Calculated properties

compound, system, functional, remark, result
a-HfO2 with an OH site density of 6.7 sites/nm², "(cyclopentadienyl)tris(dimethylamido)zirconium adsorbed on a full inhibitor layer of butanethiol (bound by BuSH + OH* → C4H9S* + H2O; 3.3 per nm²), less one molecule per cell,, surface cell area 1.19 nm²", r2SCAN+rVV10, one patch of a glass that a learned potential made, "d(N_ads–H_surf), shortest 1.75 Å; height of the precursor's Zr relative to the undisturbed layer's topmost non-H atom 1.6 Å; q_Bader of the adsorbed molecule 0.07 e"
amorphous SiO2 with 4.1 OH per nm² after the reaction O-H* + CoCp2 → O-Co(C5H5)* + CpH, "reaction Co(C5H5)* + H2 → CoH* + CpH, surface cell area 1.45 nm²", r2SCAN+rVV10, one patch of a glass that a learned potential made; the precursor's own reaction is doubtful; the slab has a lower form, product-state length of the newly formed Co–H bond 1.54 Å
pristine TiN(100), "reaction [C6H6N]* + ZrCp(NMe2)3 → NMe2* + [C6H6N]Zr(C5H5)(NMe2)2* (ZrCp(NMe2)3 = (cyclopentadienyl)tris(dimethylamido)zirconium) at a full inhibitor layer of aniline (bound by aniline → C6H6N* + ½ H2; 4.5 per nm²), less one molecule per cell,, surface cell area 1.78 nm²", optB88-vdW//r2SCAN+rVV10, not checked against measurements, ΔE‡ relative to the separated reactants 1.24 eV; activation barrier relative to the adsorbed state 2.28 eV
bare W(110), "reaction [C4H9S]* + MoO2(acac)2 → acac* + [C4H9S]MoO2(acac) (MoO2(acac)2 = bis(acetylacetonato)dioxomolybdenum) at a full inhibitor layer of butanethiol (bound by BuSH → C4H9S* + ½ H2; 6.1 per nm²), less one molecule per cell,, 1.48 nm² cell, gas at 10 Pa", transition-state theory on optB88-vdW//r2SCAN+rVV10, "not checked against measurements; from a constrained structure, not a true saddle; its electronic state is in doubt; the final products' energy is unknown; the reference layer relaxed to a lower form; with estimated vibrations", "base-10 logarithm of the per-site net rate in s⁻¹ at 150 °C, assuming no competing reactions -40.5; base-10 logarithm of the per-site net rate in s⁻¹ at 250 °C, assuming no competing reactions -33.9; base-10 logarithm of the per-site net rate in s⁻¹ at 350 °C, assuming no competing reactions -29.4"
clean Ru(0001), "reaction [C4H9S]* + Ru(acac)2(CO)2 → [C4H9S]Ru(acac)2(CO)* + CO (Ru(acac)2(CO)2 = bis(acetylacetonato)dicarbonylruthenium) at a full inhibitor layer of butanethiol (bound by BuSH → C4H9S* + ½ H2; 5.7 per nm²), less one molecule per cell,, surface cell area 1.57 nm²", optB88-vdW//r2SCAN+rVV10, "not checked against measurements; from a constrained structure, not a true saddle", ΔE‡ relative to the separated reactants 3.76 eV; activation barrier relative to the adsorbed state 4.83 eV
bare Cu(111), "trichloro(cyclopentadienyl)hafnium adsorbed on a full inhibitor layer of acetic acid (bound by AcOH → C2H3O2* + ½ H2; 6.7 per nm²), less one molecule per cell,, 1.48 nm² cell", optB88-vdW//r2SCAN+rVV10, "not checked against measurements; the adsorbed precursor has a lower state, perhaps behind a barrier", energy change on adsorption of the intact molecule (negative if bound) -0.63 eV